formula, space group, functional, lowest optical phonon frequency at Γ (imaginary shown as negative) [cm^-1]
Ta3Nb4N7, C2/m, PET-OMAD-S (machine-learned potential), -83.95
cubic Fe3NRe, "Pm-3m, No. 221", MACE-MPA-0 (machine-learned potential), 17.19
In3GaNAs3, Pmm2, WC, 18.79
orthorhombic CSiSnZr, "Pmm2, No. 25", PET-OMat-S (machine-learned potential), -61.56